| Formula | Symmetry | Case | Theory | Remark | Result |
|---|---|---|---|---|---|
| W (tungsten) | Im-3m, cubic | bound vacancy–nitrogen pair, equilibrated vacancies, P_NH3 = P_H2 = 1 bar, provided no compound phase forms | r²SCAN+rVV10 on rescaled r²SCAN geometries | not checked against measurements | base-10 logarithm of the solid solubility of nitrogen at 100 °C in atoms per matrix atom -39.6; base-10 logarithm of the solid solubility of nitrogen at 400 °C in atoms per matrix atom -21.1; base-10 logarithm of the solid solubility of nitrogen at 800 °C in atoms per matrix atom -12.3 |
| Co (cobalt) | Fm-3m, cubic | bound vacancy–nitrogen pair, 1 bar N2 atmosphere, ferromagnetic host with equilibrium vacancy content, ignoring any compound formation | r²SCAN on rescaled RPBE geometries | not checked against measurements; this functional tends to overestimate metals' moments | base-10 logarithm of the solid solubility of nitrogen at 100 °C in atoms per matrix atom -33.9; base-10 logarithm of the solid solubility of nitrogen at 400 °C in atoms per matrix atom -20.4; base-10 logarithm of the solid solubility of nitrogen at 800 °C in atoms per matrix atom -14.1 |
| TiAl3 (titanium trialuminide) | I4/mmm, tetragonal | N_i defect, 1 bar N2 atmosphere, in the absence of compound formation | r2SCAN | not checked against measurements; beyond the dilute limit, so only a formal value | base-10 logarithm of the solid solubility of nitrogen at 100 °C in atoms per matrix atom 7.5; base-10 logarithm of the solid solubility of nitrogen at 400 °C in atoms per matrix atom 2.1; base-10 logarithm of the solid solubility of nitrogen at 800 °C in atoms per matrix atom -0.3 |
| Al3Sc (scandium trialuminide) | Pm-3m, cubic | N_i defect, p(NH3) = p(H2) = 1 bar, assuming no compound formation | r2SCAN | not checked against measurements; beyond the dilute limit, so only a formal value | base-10 logarithm of the solid solubility of nitrogen at 100 °C in atoms per matrix atom 1.1; base-10 logarithm of the solid solubility of nitrogen at 400 °C in atoms per matrix atom 1.2; base-10 logarithm of the solid solubility of nitrogen at 800 °C in atoms per matrix atom 1.4 |
| Nb | Im-3m | N trapped at a vacancy, vacancies in equilibrium, under 1 bar each of NH3 and H2, if no compound forms | r2SCAN | not checked against measurements; beyond the dilute limit, so only a formal value | base-10 logarithm of the solid solubility of nitrogen at 400 °C in atoms per matrix atom -0.1; base-10 logarithm of the solid solubility of nitrogen at 800 °C in atoms per matrix atom 1.1 |
| TaC (tantalum carbide) | Fm-3m, cubic | N_i defect, 1 bar N2 atmosphere, in the absence of compound formation | r²SCAN+rVV10 on rescaled r²SCAN geometries | not checked against measurements | base-10 logarithm of the solid solubility of nitrogen at 100 °C in atoms per matrix atom -56.1; base-10 logarithm of the solid solubility of nitrogen at 400 °C in atoms per matrix atom -33.0; base-10 logarithm of the solid solubility of nitrogen at 800 °C in atoms per matrix atom -22.2 |
| Al | Fm-3m | interstitial N, under 1 bar each of NH3 and H2, if no compound forms | r2SCAN | this method missed its lab check on heats of solution; beyond the dilute limit, so only a formal value | base-10 logarithm of the solid solubility of nitrogen at 100 °C in atoms per matrix atom 3.5; base-10 logarithm of the solid solubility of nitrogen at 400 °C in atoms per matrix atom 2.6; base-10 logarithm of the solid solubility of nitrogen at 800 °C in atoms per matrix atom 2.3 |
| Zr | P63/mmc | interstitial N, under 1 bar of N2, if no compound forms | r²SCAN+rVV10 on rescaled r²SCAN geometries | the same calculation in r2SCAN missed its lab check on heats of solution; beyond the dilute limit, so only a formal value | base-10 logarithm of the solid solubility of nitrogen at 100 °C in atoms per matrix atom 53.6; base-10 logarithm of the solid solubility of nitrogen at 400 °C in atoms per matrix atom 27.7; base-10 logarithm of the solid solubility of nitrogen at 800 °C in atoms per matrix atom 15.8 |
| Ni | Fm-3m | interstitial N, ferromagnetic, under 1 bar of N2, if no compound forms | PBEsol on rescaled RPBE geometries | the same calculation in RPBE missed its lab check on heats of solution | base-10 logarithm of the solid solubility of nitrogen at 100 °C in atoms per matrix atom -10.4; base-10 logarithm of the solid solubility of nitrogen at 400 °C in atoms per matrix atom -7.8; base-10 logarithm of the solid solubility of nitrogen at 800 °C in atoms per matrix atom -6.5 |
| Rh (rhodium) | Fm-3m, cubic | N_i defect, 1 bar N2 atmosphere, in the absence of compound formation | r2SCAN | this method missed its lab check on heats of solution | base-10 logarithm of the solid solubility of nitrogen at 100 °C in atoms per matrix atom -27.9; base-10 logarithm of the solid solubility of nitrogen at 400 °C in atoms per matrix atom -17.4; base-10 logarithm of the solid solubility of nitrogen at 800 °C in atoms per matrix atom -12.5 |